Computed values

At the DFT-LDA level, Cd₆S₃Se₂Te [P31m] shows a hole mass (harmonic mean over directions) of 0.162 m_e, a shear modulus (Hill average) of 16.52 GPa, a Young's modulus (Hill average) of 45.21 GPa, an elastic constant C11 of 80.22 GPa and an elastic constant C12 of 47.81 GPa. According to optB88-vdW, K₂CuAs [Cmcm] (at 1.5 GPa) (remark: doubtful) has a hole mass (harmonic mean over directions) of 2.404 m_e. At the DFT-LDA level, PbGa₂O₄ [Cc] (-0.75% (001) biaxial strain) (remark: doubtful) shows a hole mass (harmonic mean over directions) of 2.102 m_e. At the GLLB-SC level, ordered Mg₀.₂₅Cd₀.₅Zn₀.₂₅Te [Cm] (+3% [100]/[010] shear strain) shows a hole mass (harmonic mean over directions) of 0.285 m_e. At the GGA-PBEsol level, Ge3Si3N8 [R3] (-4.5% biaxial strain in the (0001) plane) (remark: doubtful) shows a hole mass (harmonic mean over directions) of 1.232 m_e. According to revPBE+D3(BJ), Al₃P₂As [P3m1] (+2.4% (0001) biaxial strain) has a hole mass (harmonic mean over directions) of 0.324 m_e, an energy relative to the unstrained cell of 13.68 meV/atom and a mean in-plane stress, positive in tension of 4.304 GPa. At the PBEsol+D3(BJ) level, CaZn₂P₂ [P-3m1] shows a hole mass (harmonic mean over directions) of 0.220 m_e. At the r²SCAN level, cubic double perovskite Sr₂MgWO₆ (at 2 GPa) (remark: doubtful) shows a hole mass (harmonic mean over directions) of 1.348 m_e. According to PW91, Ba₂YNbO₆ [Fm-3m] (uniaxial [111] strain of +1.5%) (remark: doubtful) has a hole mass (harmonic mean over directions) of 1.446 m_e. According to r²SCAN+D3(BJ), LiBGeO₄ [I-4] (+2.4% (001) biaxial strain) (remark: doubtful) has a hole mass (harmonic mean over directions) of 4.141 m_e. At the PBEsol+D3(BJ) level, Se₃Cl₂ [P2₁/c] (uniaxial [100] strain of -2.4%) (remark: doubtful) shows a hole mass (harmonic mean over directions) of 1.910 m_e. At the WC level, Mg₅ZnS₆ [C2/m] (uniaxial [100] strain of -2%) (remark: doubtful) shows a hole mass (harmonic mean over directions) of 0.500 m_e. At the GGA-PBE level, GeSi2 [C2/m] (+1.5% uniaxial strain along [100]) shows a hole mass (harmonic mean over directions) of 0.175 m_e, an energy relative to the unstrained cell of 2.084 meV/atom and a uniaxial stress, positive in tension of 2.072 GPa. At the revPBE level, a 2D sheet of Sn₃SSe₅ (in-plane strain: +2%, biaxial) shows a hole mass (harmonic mean over directions) of 0.402 m_e. When GaAs (F-43m) is measured, the hole mass is 0.5 m_e (averaged). According to TASK, zinc-blende GaAs has a hole mass (harmonic mean over directions) of 0.153 m_e. According to GGA-PBEsol, PbSc₂ZrO₆ [R32] (at 12 GPa) has a hole mass (harmonic mean over directions) of 1.985 m_e.